Computed values

- bare Mo(110) surface, C atom (in CH3; bonded to 3 H, and to 3 Mo of the surface) of reacted AlMe2(OiPr) (split into C4H10AlO (on Mo) and CH3 (on Mo)), 0.89 nm⁻² coverage: r²SCAN ΔSCF on r²SCAN+rVV10 geometries (remark: not checked against measurements; other products may be lower) core-level C 1s binding-energy shift (relative to C bonded to 3 H and Al in gaseous AlMe2(OiPr), after adding the adsorbate-free surface's work function) -0.64 eV, initial-state part of the C 1s shift (relative to C bonded to 3 H and Al in gaseous AlMe2(OiPr), after adding the adsorbate-free surface's work function) 2.56 eV, final-state (screening) part of the C 1s shift (relative to C bonded to 3 H and Al in gaseous AlMe2(OiPr), after adding the adsorbate-free surface's work function) -3.20 eV
- bare Ru(0001) surface, C atom (in CH2; bonded to 2 H, and to 3 Ru of the surface) of the adsorbed product of the step Me* → CH2* + H* (earlier: Me is adsorbed alone), 0.99 nm⁻² coverage: r²SCAN ΔSCF on r²SCAN+rVV10 geometries (remark: not checked against measurements; the product may have lower forms) core-level C 1s binding-energy shift (relative to C bonded to 4 H in gaseous CH4, after adding the adsorbate-free surface's work function) -2.29 eV, initial-state part of the C 1s shift (relative to C bonded to 4 H in gaseous CH4, after adding the adsorbate-free surface's work function) 2.53 eV, final-state (screening) part of the C 1s shift (relative to C bonded to 4 H in gaseous CH4, after adding the adsorbate-free surface's work function) -4.82 eV
- silanol-terminated SiO2 (α-cristobalite, (101) face) with 4.9 single ≡Si–OH sites per nm², C atom (in C2H5Cl3Mo; bonded to 2 H, C and Mo) of the adsorbed product of the step O-MoCl4* + BEt3 → O-MoEtCl3* + BEt2Cl (earlier: MoCl5 binds at O-H and loses Cl as HCl), 0.61 nm⁻² coverage: PBEsol ΔSCF on r²SCAN+rVV10 geometries (remark: not checked against measurements; the product may have lower forms) core-level C 1s binding-energy shift (relative to C bonded to 3 H and C in gaseous BEt3) -0.46 eV
- 4H-SiC, B_Si–C_i complex, 4H polytype, charge -1, on the Si site with 4 C at 1.88 to 1.89 Å, atom: C with 1 B at 1.48 Å and 2 C at 1.60 Å, part of the defect: r²SCAN ΔSCF (remark: such values missed their lab check) core-level C 1s binding-energy shift (relative to the mean over C's sites in the perfect crystal) -0.63 eV, initial-state part of the C 1s shift (relative to the mean over C's sites in the perfect crystal) -0.30 eV, final-state (screening) part of the C 1s shift (relative to the mean over C's sites in the perfect crystal) -0.33 eV
- (2×1)-reconstructed Si(100) surface with each dimer atom capped by one Cl, C atom (in C2H4O; bonded to 3 H and C) of reacted MeCHO (inserted into a surface Si-Si bond), 0.85 nm⁻² coverage: r²SCAN ΔSCF on r²SCAN+rVV10 geometries (remark: not checked against measurements; other products may be lower) core-level C 1s binding-energy shift (relative to C bonded to 3 H and C in gaseous MeCHO) -1.58 eV, initial-state part of the C 1s shift (relative to C bonded to 3 H and C in gaseous MeCHO) 0.30 eV, final-state (screening) part of the C 1s shift (relative to C bonded to 3 H and C in gaseous MeCHO) -1.88 eV
- amorphous HfO2 with 6.7 OH per nm², C atom (bonded to 3 H and C) of intact adsorbed EtCOOH, coverage 0.84 per nm²: HSE06 ΔSCF on r²SCAN+rVV10 geometries (remark: not checked against measurements; one small patch, and a learned potential made the glass) core-level C 1s binding-energy shift (relative to C bonded to 3 H and C in gaseous EtCOOH) -0.73 eV
- hydroxylated α-Al2O3(0001) slab carrying 15.3 bridging OH groups per square nanometer of surface, C atom (bonded to 2 H, C and Al; one of 3 alike) of intact adsorbed AlEt3, 0.73 nm⁻² coverage: r²SCAN ΔSCF on r²SCAN+rVV10 geometries (remark: not checked against measurements) core-level C 1s binding-energy shift (relative to C bonded to 2 H, C and Al in gaseous AlEt3) -1.82 eV, initial-state part of the C 1s shift (relative to C bonded to 2 H, C and Al in gaseous AlEt3) -0.94 eV, final-state (screening) part of the C 1s shift (relative to C bonded to 2 H, C and Al in gaseous AlEt3) -0.88 eV